Computed values

zinc blende ZnS, zinc-site manganese / DFT (r2SCAN) / Bader charge of the Mn atom (defect charge 0) 1.23 e
ordered GeSe0.75S0.25 (P-1, #2), manganese in an interstitial position, atomically ordered alloy / r2SCAN+rVV10 / Bader charge of the Mn atom (defect charge +2) 1.12 e / Bader charge of the Mn atom (defect charge +1) 0.95 e / Bader charge of the Mn atom (defect charge 0) 0.88 e
(10-14)-oriented MnCl2 surface, top Mn atom (originally bonded to 5 Cl) carrying 2 PF3, lateral cell area of 1.58 nm² / r2SCAN+rVV10 (remark: a state may be metastable) / Bader charge of the Mn atom 1.36 e / total Bader charge of the ligands 0.02 e / outward displacement of the Mn atom 0.59 Å / length of the Mn atom's shortest bond to the surface 2.49 Å / number of the Mn atom's remaining bonds to the surface 4